{"formula": "hexagonal Sc3Pd2Ga4", "sg": "P-6, No. 174", "xc": "rMS-RPBEl", "calculated E_gap [eV]": 0.00}